First-principles data

orthorhombic Rb2Pd3S4 [Fddd] by DFT-r2SCAN → b-axis hole mass m_h,b 5.8 m0, hole effective mass along a 6.4 m0, effective mass of holes in the c direction 24 m0
Rb4Sm3BiSe8 [R-3m] by r²SCAN+rVV10 → effective mass of holes in the a–b plane 1.0 m0, effective mass of holes in the c direction 7.2 m0
monoclinic C13H13NO3 [P2_1] by r²SCAN+rVV10 → hole effective mass along a 5.8 m0, b-axis hole mass m_h,b 9.4 m0
tetragonal Rb2AgF6 [I4/mmm] by DFT-r2SCAN → effective mass of holes in the a–b plane 29 m0, effective mass of holes in the c direction 30 m0
monoclinic FeBrO2 [P2/c] by r²SCAN+U → b-axis hole mass m_h,b 0.32 m0, effective mass of holes at 16° to the ab-plane normal 1.0 m0, m_h at 16° to [100] 2.8 m0
trigonal TiVBr6 [P-31m] by r²SCAN+U+rVV10 → effective mass of holes in the a–b plane 21 m0, effective mass of holes in the c direction 3.0 m0
triclinic C10H12N6O4S2 [P-1] by r²SCAN+rVV10 → effective hole mass m_h parallel to [1−10] 25 m0
triclinic Mn3Cr3Nb2O16 [P1] by r²SCAN+U → hole eff. mass (10° from bc-plane normal) 4.5 m0, hole effective mass at 17° from the b axis 7.5 m0, hole effective mass m_h* at 20° from [001] 8.8 m0
YCuSnSe3 [P21/m] by DFT-r2SCAN → b-axis hole mass m_h,b 0.83 m0, hole effective mass m_h* at 15° to the [101] axis 4.8 m0, hole effective mass m_h* at 18° to the [10−1] axis 6.6 m0
orthorhombic RbLiUTe3 [Cmcm] by r²SCAN+rVV10 → hole effective mass along a 1.2 m0, effective mass of holes in the c direction 1.7 m0, b-axis hole mass m_h,b 4.9 m0
orthorhombic Ba2In2Se5 [Pbca] by r²SCAN+rVV10 → effective mass of holes in the c direction 0.50 m0, hole effective mass along a 1.7 m0, b-axis hole mass m_h,b 2.3 m0
orthorhombic NaNb3O8 [Ibam] by DFT-r2SCAN → effective mass of holes in the c direction 0.69 m0, b-axis hole mass m_h,b 4.3 m0, hole effective mass along a 14 m0